AlInO$_3$ (R$\bar{3}$c) by r²SCAN => theoretical band gap 2.8 eV
Al$_4$NiPt$_2$Co (I4mm), +1% biaxial strain parallel to (001) by PBEsol => net moment 0.1 μB/atom
bcc cobalt by PBE (remark: doubtful: the cell is unstable against strain in DFT) => elastic constant C11 180.5 GPa, elastic constant C12 206.4 GPa, elastic constant C44 131.9 GPa
TiIr3O8 (C2/m) by r2SCAN+rVV10 (remark: doubtful: it includes the strain energy of another functional's geometry) => energy of formation -1.6 eV/atom
AlAgSeS (I2$_1$2$_1$2$_1$) by PBE0 => theoretical band gap 3.3 eV
Al$_2$GaN$_3$ (P3m1), P3m1-type order, 17% pairs of dissimilar atoms by PET-OMat-S (machine-learned potential) => volume 11 Å³/atom
ordered Ta$_{0.25}$Nb$_{0.75}$P (C2), +2.25% axial strain in the [100] direction by r²SCAN => longest distance from Nb to its first shell of neighbours 2.587 Å, mean transverse strain -0.470 %
Ni$_3$PtGe$_4$ (Pm), +3% biaxial strain parallel to (001) by PBE => lattice constant a 5.631 Å, lattice constant b 3.668 Å, lattice constant c 5.768 Å, density 9.225 g/cm³, mean distance to the nearest neighbour 2.410 Å, shortest distance from Ge to its first shell of neighbours 2.350 Å
Sn$_2$ZrSr$_3$O$_9$ (Cmmm), +2% biaxial strain parallel to (010) by SCAN => mean electron mass 0.32 m_e
SnZrSe$_4$ (P2/m) by PBE+D3(BJ) => bulk modulus 35 GPa
ordered Al$_{0.75}$In$_{0.25}$P (P$\bar{4}$3m), +0.5% biaxial strain parallel to (001) by PBE+D3 => volume 22 Å³/atom
Al$_5$InAs$_6$ (Pmm2) by HSE06@PBE => theoretical smallest direct gap 1.938 eV
CrMo$_2$N$_3$ (Cmc2$_1$) by PBE => theoretical band gap 0.0 eV
Ba2SbVO6 (Pm) by PBEsol => volume 17 Å³/atom
ordered Mg$_{0.75}$Zn$_{0.25}$Se (Cmmm) by PBE+D3 => energy of formation -1.1 eV/atom
NiCo$_3$Si$_4$ (R3), -3% biaxial strain parallel to (0001) by PBE => lattice constant a 6.089 Å, lattice constant c 7.926 Å, density 6.810 g/cm³, mean distance to the nearest neighbour 2.289 Å, shortest distance from Ni to its first shell of neighbours 2.301 Å, longest distance from Ni to its first shell of neighbours 2.717 Å